At the PBE level, MnIrB4 (Pmm2) shows a lowest optical-branch frequency at the BZ center (negative for an imaginary mode) of 138.6 1/cm.